Computed values

c-Si, Y at a substitutional site, charge 0, spin 1/2, about C1 symmetry, nucleus: Si with 3 Si at 2.32 to 2.35 Å and 1 Y at 2.80 Å, part of the defect and with the most spin
functional: DD-PBE0 on HSE06 geometries
remark: sensitive to the k-mesh
net spin on the atom (in its Voronoi cell): 0.279 electrons

4H-SiC, interstitial Ti atom, 4H polytype, charge +3, spin 1/2, about Cs symmetry, nucleus: Ti with 6 C at 1.96 to 2.42 Å and 6 Si at 2.23 to 2.54 Å, part of the defect and with the most spin
functional: HSE06 hybrid DFT
net spin on the atom (in its Voronoi cell): 0.640 electrons
net s spin on the atom (in its PAW sphere): 0.005 electrons
net p spin on the atom (in its PAW sphere): 0.008 electrons
net d spin on the atom (in its PAW sphere): 0.631 electrons

beta-Si3N4 (P63/m), Sb on Si's site, charge 0, spin 1/2, about Cs symmetry, nucleus: Si with 4 N at 1.67 to 1.74 Å, 3.07 Å from the atom with the most spin, mean of 2 alike
functional: r2SCAN on HSE06 geometries
remark: this charge is never the stable one
net spin on the atom (in its Voronoi cell): 0.015 electrons

HfZrO4 (Pc, no. 7), F–H complex (F_O–H_i), polar orthorhombic phase, Hf and Zr in alternate (001) planes, charge +1, spin 1/2, on the O site with 1 Hf and 2 Zr at a mean 2.11 Å, about C1 symmetry, nucleus: Hf with 7 O at 2.04 to 2.27 Å, 3.22 Å from the atom with the most spin
functional: PBEsol on HSE06 geometries
remark: this charge is never the stable one
net spin on the atom (in its Voronoi cell): 0.097 electrons

HfSiO4 (I4_1/amd, no. 141), B at the Si position, charge +1, spin 1, about C2v symmetry, nucleus: Si with 4 O at 1.62 to 1.63 Å, 3.53 Å from the atom with the most spin, mean of 2 alike
functional: PBEsol on HSE06 geometries
remark: a lower, rearranged state exists; another electronic state than HSE06's
net spin on the atom (in its Voronoi cell): 0.000 electrons

rutile TiO2 (P4_2/mnm, no. 136), Fe at the Ti position, charge +2, spin 2, about Cs symmetry, nucleus: O with 3 Ti at 1.91 to 2.01 Å, 4.09 Å from the atom with the most spin, mean of 2 alike
functional: r2SCAN on HSE06 geometries
net spin on the atom (in its Voronoi cell): 0.026 electrons

A-La2O3, vacancy–vacancy complex (V_O–V_O), charge +1, spin 1/2, on the O site with 6 La at a mean 2.73 Å and the O site with 4 La at a mean 2.39 Å, about Cs symmetry, nucleus: La with 5 O at 2.32 to 2.77 Å, 4.09 Å from the atom with the most spin, mean of 2 alike
functional: HSE06 hybrid DFT
net spin on the atom (in its Voronoi cell): 0.103 electrons
net p spin on the atom (in its PAW sphere): 0.006 electrons
net d spin on the atom (in its PAW sphere): 0.022 electrons
net f spin on the atom (in its PAW sphere): 0.005 electrons

baddeleyite-type HfO2, vacancy on the Hf sublattice, charge -1, spin 1/2, about C1 symmetry, nucleus: Hf with 7 O at 1.91 to 2.73 Å, 2.73 Å from the atom with the most spin
functional: r2SCAN on HSE06 geometries
remark: the state is in doubt
net spin on the atom (in its Voronoi cell): -0.005 electrons

cubic Y2O3 (Ia-3), vacancy of O, charge -1, spin 1/2, about C1 symmetry, nucleus: Y with 5 O at 2.28 to 2.30 Å, 4.0 Å from the atom with the most spin
functional: HSE06 hybrid DFT
net spin on the atom (in its Voronoi cell): 0.117 electrons
net s spin on the atom (in its PAW sphere): 0.011 electrons
net p spin on the atom (in its PAW sphere): 0.016 electrons
net d spin on the atom (in its PAW sphere): 0.045 electrons

alpha-quartz SiO2 (P3221), C on O's site next to interstitial Cu, charge 0, spin 1/2, about C1 symmetry, nucleus: Si with 3 O at 1.63 to 1.65 Å and 1 C at 1.76 Å, 1.76 Å from the atom with the most spin, mean of 2 alike
functional: HSE06 hybrid DFT
net spin on the atom (in its Voronoi cell): 0.027 electrons
net s spin on the atom (in its PAW sphere): -0.004 electrons
net d spin on the atom (in its PAW sphere): 0.011 electrons

wurtzite ZnO (P63mc), Ru on Zn's site, charge +3, spin 1/2, about Cs symmetry, nucleus: O with 1 Ru at 1.77 Å and 2 Zn at 2.17 Å, 1.77 Å from the atom with the most spin
functional: r2SCAN on HSE06 geometries
net spin on the atom (in its Voronoi cell): 0.152 electrons

α-GaN, interstitial Fe atom, charge +3, spin 5/2, about C3v symmetry, nucleus: Fe with 3 N at 1.94 Å and 6 Ga at 2.43 to 2.54 Å, part of the defect and with the most spin
functional: PBEsol on HSE06 geometries
net spin on the atom (in its Voronoi cell): 3.457 electrons

Si2N2O (Cmc2_1, no. 36), vacancy on the N sublattice, charge +2, spin 1/2, about C1 symmetry, nucleus: Si with 1 O at 1.59 Å and 2 N at 1.68 to 1.69 Å, 3.09 Å from the atom with the most spin
functional: PBEsol on HSE06 geometries
remark: this charge is never the stable one
net spin on the atom (in its Voronoi cell): 0.256 electrons

zinc-blende SiGe (F-43m), P on Ge's site next to a vacancy of Si, an ordered alloy, charge -2, spin 1/2, about Cs symmetry, nucleus: Ge with 4 Si at 2.41 to 2.44 Å, 4.19 Å from the atom with the most spin, mean of 2 alike
functional: DD-PBE0 on HSE06 geometries
net spin on the atom (in its Voronoi cell): 0.029 electrons

β-Ga2O3, Zn at the Ga position, charge 0, spin 1/2, on the Ga site with 4 O at a mean 1.84 Å, about Cs symmetry, nucleus: Ga with 6 O at 1.88 to 2.10 Å, 4.35 Å from the atom with the most spin, mean of 2 alike
functional: r2SCAN on HSE06 geometries
net spin on the atom (in its Voronoi cell): 0.000 electrons

zincblende GaP, interstitial H atom, charge 0, spin 1/2, about C3v symmetry, nucleus: P with 1 H at 1.50 Å and 4 Ga at 2.38 to 2.63 Å, 2.63 Å from the atom with the most spin
functional: DD-PBE0 on HSE06 geometries
remark: this charge is never the stable one
net spin on the atom (in its Voronoi cell): 0.087 electrons